Simulation summary

Q: What does r2SCAN give for La2Pt3AuGa4 (space group P-4m2)?
A: The quadrupole coupling size (Au) is 90.2 MHz and the highest NQR line (Au) is 45.1 MHz.

Task: estimate the r2SCAN result for LaIr2Zn5 (space group Immm).
Answer: quadrupole coupling size (Ir) 109 MHz and highest NQR line (Ir) 57.3 MHz

Task: estimate the r2SCAN result for Ir4 Ti1 Zn3 (space group I4/mmm).
Answer: quadrupole coupling size (Ir) 48.8 MHz and highest NQR line (Ir) 24.7 MHz

Task: estimate the r2SCAN result for Al1 Au1 Sr1 (space group P213).
Answer: quadrupole coupling size (Au) 453 MHz and highest NQR line (Au) 227 MHz

Q: What does r2SCAN give for LaIrSiH (space group P4/nmm)?
A: The quadrupole coupling size (Ir) is 44.3 MHz and the highest NQR line (Ir) is 22.1 MHz.

Task: estimate the r2SCAN result for LaAu2Si2 (space group I4/mmm).
Answer: quadrupole coupling size (Au) 162 MHz, highest NQR line (Au) 81.2 MHz and field gradient Vzz (Si) 0.96 ×10²¹ V/m²

Task: estimate the r2SCAN result for Ca1 Ga4 Ir2 Rh1 (space group R-3m).
Answer: quadrupole coupling size (Ir) 24.8 MHz and highest NQR line (Ir) 12.4 MHz

Q: What does r2SCAN give for Au1 Ir2 Ti2 (space group P4/mbm)?
A: The quadrupole coupling size (Ir) is 63.0 MHz, the highest NQR line (Ir) is 33.1 MHz, the field gradient Vzz (Au) is 17.6 ×10²¹ V/m², the field gradient's asymmetry (Au) is 0.00, the quadrupole coupling size (Au) is 233 MHz and the highest NQR line (Au) is 116 MHz.